Calculations on Sb substituting for Se (site 1 of 6) in SnZrHfSe₆ in P3m1, trigonal (on 1 of 24 sublattice sites) with r2SCAN meta-GGA (remark: doubtful: it includes the strain energy of another functional's geometry) yield a substitutional energy of 1.86 eV.